First-principles data

formula & symmetry & case & theory & average volume per atom [Å^3/atom] \\
\hline
GaScO3 & C2/m & - & SevenNet-0+D3(BJ) (machine-learned potential) & 12 \\
Zn3HgS2Se2 & Amm2 & under biaxial strain of +1% in the (010) plane & Stillinger-Weber (force field) & 23 \\
ordered Cd0.5Zn0.5Te & P3m1 & under biaxial strain of +3% in the (0001) plane & DFT (LDA) & 32 \\
VTiHf2O8 & Cm & -1.5% [001] uniaxial strain & DFT (PBEsol) & 13 \\